| formula | symmetry | case | functional | remark | defect formation energy [eV] |
|---|---|---|---|---|---|
| Ge5Si2C | Cmm2 | neutral Ge vacancy (site 3 of 3), 32-atom cell, from the pure elements | DFT (r2SCAN) | - | 1.92 |
| Ca$_3$Ir$_2$Ga | No. 167 | neutral Ir self-interstitial, 24-atom cell, chemical potentials of the pure elements | DFT (r2SCAN) | - | 0.06 |
| Nb$_2$Cr$_3$Al | No. 166 | neutral antisite Nb on the Cr sublattice, 24-atom cell, chemical potentials of the pure elements | r²SCAN-L | doubtful: it includes the strain energy of another functional's geometry | 0.63 |
| In$_2$GaAl$_3$P$_6$ | No. 6 | neutral P vacancy (next to 3 Al and 1 Ga), 24-atom cell, chemical potentials of the pure elements | r²SCAN+rVV10 | - | 4.36 |
| Sr$_3$HfNb$_2$O$_9$ | No. 123 | neutral O vacancy (site 2 of 4), 30-atom cell, chemical potentials of the pure elements | hybrid DFT (HSE06) | doubtful: it includes the strain energy of another functional's geometry | 6.41 |
| TaVAl | No. 74 | neutral antisite Ta on the vanadium sublattice, 36-atom cell, chemical potentials of the pure elements | DFT (r2SCAN) | - | 0.49 |
| Pd$_9$Ni$_2$Au | No. 123 | neutral Au vacancy, 48-atom cell, chemical potentials of the pure elements | DFT (PBEsol) | - | 1.64 |
| Ca$_2$ZnNSb | No. 123 | neutral Ca vacancy, 30-atom cell, chemical potentials of the pure elements | DFT (PBEsol) | - | 3.31 |
| ScRhNi$_4$ | No. 216 | neutral antisite Sc on the Rh sublattice, 24-atom cell, chemical potentials of the pure elements | TPSS | doubtful: it includes the strain energy of another functional's geometry | -1.61 |
| In3Ga2AlN6 | P2 | neutral N vacancy (next to 2 Ga and 2 In), 24-atom cell, from the pure elements | DFT (r2SCAN) | - | 2.71 |
| Hg2Zn3Se4Te | R3m | neutral Zn-on-Te antisite, 40-atom cell, from the pure elements | optB86b-vdW | doubtful: it includes the strain energy of another functional's geometry | 2.78 |
| Ti5GaSb2 | I4/mcm | neutral Ga-on-Ti antisite (6-fold site), 32-atom cell, from the pure elements | hybrid DFT (HSE06) | doubtful: it includes the strain energy of another functional's geometry | 1.41 |
| MnFe2PtNi12 | I4/mmm | neutral N interstitial, 32-atom cell, from the pure elements | MACE-MPA-0 (machine-learned potential) | - | 0.49 |
| Ta$_3$Mn | No. 223 | neutral Mn vacancy, supercell size: 32 atoms, chemical potential limit: Mn-rich | hybrid DFT (HSE06) | doubtful: it includes the strain energy of another functional's geometry | 1.05 |
| Ti$_5$TaN$_6$ | No. 12 | neutral Ti vacancy (site 2 of 3), 36-atom cell, chemical potentials of the pure elements | DFT (PBEsol) | - | 3.08 |
| MgHfPtZn | No. 216 | neutral antisite Hf on the Pt sublattice, 32-atom cell, chemical potentials of the pure elements | hybrid DFT (HSE06) | doubtful: it includes the strain energy of another functional's geometry | 5.25 |